Calculated properties

tetragonal RbYSe4 [P4/nbm] | r²SCAN+rVV10 | distance to the next valence band 0.72 eV
FrAsCl6 [C2/c] | r²SCAN+rVV10 | distance to the next valence band 0.04 eV
SrHg [Pm-3m] | r2SCAN meta-GGA | colour CIELAB (L*) 85 | colour CIELAB (a*) 0.00 | colour CIELAB (b*) 6 | colour CIELAB (C*) 6
tetragonal FrNaS [P4/nmm] | r²SCAN+rVV10 | field gradient Vzz (S) 0.47 ×10²¹ V/m² | field gradient's asymmetry (S) 0.00 | quadrupole coupling size (S) 0.795 MHz | highest NQR line (S) 0.398 MHz